PBE+D3(BJ) run on TiS2 in P-3m1 finished: length of lattice vector a = 3.360 angstrom, lattice parameter c = 5.501 angstrom, ρ_calc = 3.457 g/cm^3, mean nearest-neighbour distance = 2.410 angstrom, average interlayer spacing = 5.501 angstrom [experiment: a = 3.412 Å (CdI2 type), density = 3.27 g/cm³ (C6)]
PBEsol run on ordered Hf0.75Ti0.25N in #221, vanadium-on-Ti substitution, 1 in 4 finished: length of lattice vector a = 4.433 angstrom, avg. dopant–NN distance (6 neighbors) = 2.216 angstrom, change in average atomic volume = -0.193 %
r2SCAN run on ordered CuIn0.75Al0.25O2 in #10, Zn-on-Cu substitution (site 2 of 2), 12.5% Zn finished: length of lattice vector a = 5.586 angstrom, unit-cell edge length b = 3.190 angstrom, lattice parameter c = 11.73 angstrom, avg. dopant–NN distance (2 neighbors) = 1.894 angstrom, change in average atomic volume = 1.138 %
PBEsol run on FeLiO2 in #141 finished: length of lattice vector a = 3.991 angstrom, lattice parameter c = 8.098 angstrom, ρ_calc = 4.881 g/cm^3, mean nearest-neighbour distance = 1.950 angstrom, shortest nearest-neighbor distance = 1.935 angstrom [experiment: a = 4.057 Å (FeLiO2 type); FeLiO2 (cubic, Fm-3m): density = 4.368 g/cm³ (single crystal)]
PBE run on TiNbSi2 in Immm, Zr substituting for Nb, 1 in 8 finished: length of lattice vector a = 3.601 angstrom, unit-cell edge length b = 4.560 angstrom, lattice parameter c = 7.531 angstrom, avg. dopant–NN distance (12 neighbors) = 2.878 angstrom, change in average atomic volume = 1.036 %
PBE run on SnTiS4, freestanding sheet, under -3% of biaxial strain in its plane finished: length of lattice vector a = 3.446 angstrom, unit-cell edge length b = 6.117 angstrom, separation of the outermost nuclei along the surface normal = 2.995 angstrom
PBEsol run on CuZnSe2 in R3m finished: length of lattice vector a = 3.892 angstrom, lattice parameter c = 19.25 angstrom, ρ_calc = 5.660 g/cm^3, mean nearest-neighbour distance = 2.381 angstrom, shortest nearest-neighbor distance = 2.362 angstrom
r2SCAN run on ordered Hf0.8Zr0.2N in #71 finished: length of lattice vector a = 3.197 angstrom, unit-cell edge length b = 4.526 angstrom, lattice parameter c = 16.03 angstrom
PBE run on ordered Hf0.5Zr0.5GeO4 in #82, Nb-on-Ge substitution (site 1 of 2), 1 in 4 finished: length of lattice vector a = 4.962 angstrom, lattice parameter c = 10.59 angstrom, avg. dopant–NN distance (4 neighbors) = 1.949 angstrom, change in average atomic volume = 2.021 %
PBEsol run on cuprite Cu2O finished: length of lattice vector a = 4.219 angstrom, ρ_calc = 6.327 g/cm^3, mean nearest-neighbour distance = 1.827 angstrom, shortest nearest-neighbor distance = 1.827 angstrom [experiment: a = 4.27 Å (cuprite), density = 6 g/cm³ (293 to 298 K)]
PBE run on NiCrAs in #189, P-on-As substitution (next to 3 Cr and 6 Ni), 1 in 9 finished: length of lattice vector a = 6.186 angstrom, lattice parameter c = 3.604 angstrom, avg. dopant–NN distance (9 neighbors) = 2.363 angstrom, change in average atomic volume = -1.482 %
r2SCAN run on Cd6SSe5 in #146, Cu-on-Cd substitution (site 1 of 4), 1 in 12 finished: length of lattice vector a = 7.379 angstrom, lattice parameter c = 20.93 angstrom, avg. dopant–NN distance (4 neighbors) = 2.408 angstrom, change in average atomic volume = -2.871 %
PBEsol run on Mg2AsI in #156 finished: length of lattice vector a = 4.117 angstrom, lattice parameter c = 7.179 angstrom
PBEsol run on ordered Ga0.5Al1.5O3 in #146, Ge-on-Ga substitution, 1 in 4 finished: length of lattice vector a = 4.853 angstrom, lattice parameter c = 13.15 angstrom, avg. dopant–NN distance (6 neighbors) = 2.080 angstrom, change in average atomic volume = 1.112 %
PBEsol run on PdNi in P-6m2, Co substituting for Ni, 1 in 18 finished: length of lattice vector a = 2.652 angstrom, lattice parameter c = 4.184 angstrom, avg. dopant–NN distance (12 neighbors) = 2.610 angstrom, change in average atomic volume = 0.013 %
PBEsol run on AlGaO3 in #148, Si-on-Ga substitution, 12.5% Si finished: length of lattice vector a = 4.896 angstrom, lattice parameter c = 13.26 angstrom, avg. dopant–NN distance (6 neighbors) = 1.852 angstrom, change in average atomic volume = 0.341 %